Computed values

formula	theory	Ea of the host metal in the covered GB [eV]	intragranular solute content Xg [at%]	E_segr [eV]	common logarithm of the failure time tf in hours
Cu with 0.12% Zr, 150 nm grains and Σ5(100) twist boundaries	VASP (PBEsol) with Borisov's relation	1.24	0.072	-0.983	5.92